{"formula": "amorphous SiO₂ surface bearing 4.1 OH groups per nm²", "case": "reaction O-H* + WCl5 → O-WCl4* + HCl at a full inhibitor layer of bis(dimethylamino)dimethylsilane (bound by SiMe2(NMe2)2 + H* → SiC4H12N* + C2H7N; 2.1 per nm²), 10 Pa gas pressure, 1.45 nm² cell", "xc": "transition-state theory on rev-vdW-DF2//r2SCAN+rVV10", "remark": "not checked against measurements; an unconfirmed saddle; one patch of a glass that a learned potential made; the slab has a lower form; with estimated vibrations", "log10 of the net rate per site in s⁻¹, ignoring competing reactions (250 °C)": -3.1, "log10 of the net rate per site in s⁻¹, ignoring competing reactions (400 °C)": -2.5, "log10 of the net rate per site in s⁻¹, ignoring competing reactions (550 °C)": -2.0}
{"formula": "amorphous Si3N4 with 4.3 NH2 and 4.3 NH per nm², carrying the product of Ru(tmm)(CO)3 → Ru(tmm)(CO)2* + CO", "case": "reaction Ru(tmm)(CO)2* + H2 → Ru(tmm)(CO)(H2)* + CO, 10 Pa gas pressure, 1.16 nm² cell", "xc": "transition-state theory on HSE06-D3(BJ)//r2SCAN+rVV10", "remark": "not checked against measurements; a lower path may exist; its edge-sharing tetrahedra may be unusually reactive; one patch of a glass that a learned potential made; the slab has a lower form; with estimated vibrations", "log10 of the net rate per site in s⁻¹, ignoring competing reactions (150 °C)": -18.3, "log10 of the net rate per site in s⁻¹, ignoring competing reactions (250 °C)": -14.0, "log10 of the net rate per site in s⁻¹, ignoring competing reactions (350 °C)": -11.2, "log10 of the net rate per site in s⁻¹, ignoring competing reactions (450 °C)": -9.1}
{"formula": "clean ruthenium (0001) surface", "case": "reaction CCTBA → Co2(CO)6* + C6H10* (CCTBA = dicobalt hexacarbonyl tert-butylacetylene), 10 Pa gas pressure, 1.01 nm² cell", "xc": "transition-state theory on r2SCAN+rVV10", "remark": "this method missed its lab check on sticking probabilities; a higher saddle may lie on the way; crowded by its periodic images; other bonds change too; the adsorbed molecule has a nearly broken bond; the product can fall back, so it assumes a further step that takes 1 s; the saddle covers only part of the step; the saddle may be that of another motion; with estimated vibrations", "log10 of the net rate per site in s⁻¹, ignoring competing reactions (150 °C)": 3.0, "log10 of the net rate per site in s⁻¹, ignoring competing reactions (250 °C)": 2.5, "log10 of the net rate per site in s⁻¹, ignoring competing reactions (350 °C)": 2.2, "log10 of the net rate per site in s⁻¹, ignoring competing reactions (450 °C)": 2.0}